{"formula": "monoclinic hafnium oxide", "sg": "P2₁/c", "case": "substitutional W on the Hf site neighboring an O monovacancy, charge +1, spin 1/2, on the O site with 4 Hf at a mean 2.20 Å, about C1 symmetry, nucleus: Hf with 7 O at 2.03 to 2.26 Å, 3.55 Å from the atom with the most spin", "xc": "HSE06 hybrid DFT", "spin density integrated over the atom's Voronoi cell [electrons]": 0.002, "d-projected spin magnetization within the atom's PAW sphere [electrons]": 0.001}